We ran DFT-r2SCAN on the Cd(In) defect (site 5 of 6) in Au5In6Sb4 (P1) (1 of 12 replaced) and found that its substitution energy E_sub is 0.0 eV.